## ZnAlAsS in P3m1
r2SCANh results
ΔE_f: -0.83 eV atom⁻¹

## tetragonal Bi3Np in I4/mmm
r²SCAN results
ΔE_f: -0.32 eV atom⁻¹

## tetragonal AlCuSe4Sn in I-4
r2SCANh results
ΔE_f: -0.65 eV atom⁻¹

## Ag2HgSnSe4 in I-4
optB86b-vdW results
ΔE_f: -0.17 eV atom⁻¹

## orthorhombic AsPSiZn in I2_12_12_1
HSEsol results
ΔE_f: -0.32 eV atom⁻¹

## orthorhombic Er4SiTe3 in Cmmm
r2SCAN+rVV10 results
ΔE_f: -1.42 eV atom⁻¹

## Mn3(BO3)2 in Pnnm
r2SCAN+U results
ΔE_f: -2.36 eV atom⁻¹

## rhombohedral InSbTe3 in R3m
r2SCAN+rVV10 results
ΔE_f: -0.23 eV atom⁻¹

## tetragonal H7NaNi4 in I4/mmm
r²SCAN results
ΔE_f: -0.09 eV atom⁻¹

## Be2PbGeAs4 in I-4
r²SCAN results
ΔE_f: -0.16 eV atom⁻¹

## tetragonal BeHg3S4 in I-42m
HSE06 results
ΔE_f: -0.45 eV atom⁻¹

## orthorhombic CrMgO4 in Cmcm
r2SCAN+U results
ΔE_f: -2.21 eV atom⁻¹
experiment: CrMgO4 (phase not stated): formation enthalpy = -2.3 eV/atom